* a-SiO2 surface at a coverage of 4.1 OH/nm², band of the Si-O stretch of OH bonded to Si (mixed with the bend of OH bonded to Si; motion of the slab's own bonds; the higher in wavenumber of 2 such; one mode per cell) at the reacting site before the step O-H* + SiMe3(NMe2) → O-SiMe2(NMe2)* + CH4, 1.5 nm² cell: rev-vdW-DF2 (remark: not checked against measurements; one small patch, and a learned potential made the glass) infrared intensity per cell for polarization perpendicular to the surface 0.0 km/mol
* the aqueous cleavage of the Hf-O bond of Hf(OH)3-OZr(OH)3 (a cluster model of doped or mixed HfO2) by H2O2 (keeping its O-O bond), 3 further explicit waters, etchant at 1 mol/L, a path on which the metal first binds the new group: ωB97M-V/C-PCM//B3LYP-D4 (remark: this method missed its lab check; the change with temperature is unreliable; the metal has fewer neighbors than in many solids, so may react far more easily than its film; the metal may hold too few waters; ωB97M-V's barriers on metals are below measured ones; forms with a further bridge, which can be much lower, were left out) base-10 logarithm of the per-bond Eyring rate in s⁻¹ at 80 °C and an etchant concentration of 1 mol L⁻¹ 2.9
* 2H-aluminum nitride, (Li_Al + V_N) complex, charge 0, spin 1/2, about Cs symmetry, nucleus: Al with 3 N at 1.84 to 1.85 Å, with the most spin, mean of 2 alike: PBEsol on HSE06 geometries (remark: the isotropic part lacks core polarization) isotropic ²⁷Al HFCC 99.3 MHz, ²⁷Al anisotropic hyperfine constant b (A∥ = a + 2b) 15.0 MHz
* InGaZnO4 (IGZO) (P2/m, no. 10), (Hf_In + O_i) complex, with its cations ordered, on the In site with 6 O neighbours at a mean 2.19 Å, net spin 1 μB at charge 0 and 0 μB at charge -1: HISS (remark: one charge is never the lowest (negative U); such values missed their lab check) vertical photoionization energy for electron emission from charge state -1 2.75 eV, vertical transition energy for radiative hole capture, initial charge state -1 1.29 eV
* MoO2Br2* → MoOBr2* + O* on Mo(110) already carrying 10.7 × 10¹⁴ CO/cm², 1.12 nm² cell: rev-vdW-DF2 (remark: this method missed its lab check on clean surfaces' barriers; it may split as it lands; the saddle has no imaginary mode on a rigid slab; further bonds break past the saddle) reaction barrier measured from the adsorbed reactant 0.43 eV
* Ge (germanium) (Fd-3m, no. 227), substitutional Fe on the Ge site at a perfect screw dislocation, Burgers vector 1/2⟨110⟩, line along ⟨110⟩, core structure: glide set, reconstructed with a double period, one defect per 16.1 Å of line: HSE06 on r2SCAN geometries (remark: the same calculation in r2SCAN missed its lab check in Si; an electronic state is unsure) segregation energy to the dislocation for charge state -1, sign chosen so that positive means attraction 0.89 eV, segregation energy to the dislocation for charge state 0, sign chosen so that positive means attraction 1.05 eV
* zinc-blende indium phosphide (F-43m, no. 216), (Be_In + Mg_In) complex, charge 0, Cs symmetry, local vibrational mode: the 8th highest of 11 found about its light atoms, in a phonon gap: r2SCAN (remark: its lab check passed, but had no case like this; the defect has a further local mode, which wasn't calculated; further local modes may be missing) harmonic vibrational frequency 232 1/cm
* Si(100)-2×1 with the dangling bond of every dimer atom saturated by one Br, etch step (*Si)2(*SiBr)SiBr + H2O(g) → (*Si)2SiBr(OH) + *SiHBr (H2O breaking the Si-Si dimer bond), 1.18 nm² cell: transition-state theory on HSE06-D3(BJ)//r2SCAN+rVV10 (remark: r2SCAN+rVV10 missed its lab check on barriers) log10 of the rate constant in s⁻¹ for reaction from the adsorbed state at 25 °C -17.8, log10 of the rate constant in s⁻¹ for reaction from the adsorbed state at 250 °C -5.2
* Si3N4/Al0.25Ga0.75N system (polar Al0.25Ga0.75N orientations), Ga atom (bonded to 4 N at 1.84 to 1.97 Å; 1.8 Å from the defect's centre; 1.5 Å into the Al0.25Ga0.75N from the interface at the N face (000-1) of Al0.25Ga0.75N) at an N dangling bond (backed by three Ga) (charge -1; 1.0 Å into the Al0.25Ga0.75N from the interface at the N face (000-1) of Al0.25Ga0.75N) in a stack: PBEsol ΔSCF on HSE06 geometries (remark: atoms' shifts narrowly missed their lab check; one small model of the interface) Ga 2p core-level shift relative to the same atom in the defect-free structure -0.89 eV, Ga 2p chemical shift due to initial-state effects, relative to the same atom in the defect-free system -0.86 eV, core-hole screening contribution to the Ga 2p shift with respect to the same atom in the absence of the defect -0.03 eV
* a free-standing (010) film of 6 cation layers cut from polar orthorhombic (Pca21) ZrO2, polar axis c, with 2 HCl taken up on each face per 27 Å² cell: HSE06 on r2SCAN+rVV10 geometries (remark: not checked against measurements; the bare film is only metastable) average adsorption energy E_ads per HCl molecule, referenced to the clean slab (negative if favourable) -1.622 eV
* a single Hf adatom on Cu(110): r2SCAN+rVV10 minimum adatom–Cu distance at the TS of the lowest-barrier hop 2.45 angstrom, transition-state height above the clean surface's topmost atom, for the lowest-barrier hop 1.13 angstrom, q_Bader at the saddle point of the easiest hop 1.23 e, size of the adatom's Hirshfeld spin moment at the activated state of the easiest hop 0.00 μB
* I substituting for one Si atom in the top layer of Si/Ti-terminated TiSi(210), axes b < c < a, I relaxes off the site: rev-vdW-DF2 (remark: this method missed its lab check on pure metals) formation energy of substitutional I on the Si site relative to HI(g) − 1/2 H2(g) and Si(s) -0.75 eV, energy change on moving the impurity to this site from an equivalent site 5.0 Å below the surface -4.36 eV